Simulation summary

Task: estimate the ωB97X-D3(BJ) result for the reactant complex of the gas-phase ligand exchange Rh(acac)(cod) + AlCl3 → Rh(cod)Cl + Al(acac)Cl2 (singlet; acac: acetylacetonate, cod: 1,5-cyclooctadiene).
Answer: d(Rh–O) for the bond broken by the reaction 2.11 Å, rhodium-oxygen bond order from Mayer analysis for the bond that the reaction breaks 0.45, d(Al–Cl) for the bond broken by the reaction 2.13 Å, aluminum-chlorine bond order from Mayer analysis for the bond that the reaction breaks 1.02, distance between the Rh and Cl atoms that become bonded in the reaction 3.01 Å and bond order (Mayer) of the Rh–Cl bond formed on going from reactants to products 0.17